DFT results

Formula; Space group; System; Theory; Remark; Energy relative to the Cm order with 37% unlike pairs [meV/atom]
Fr₅BrClI₃; P1̄; P1 chemical order, 42% hetero-pairs; r2SCANh; doubtful: it includes the strain energy of another functional's geometry; 0.886
InAl₂B₂As₅; P1; P1 chemical order, 50% hetero-pairs; HSE06; -; 11.23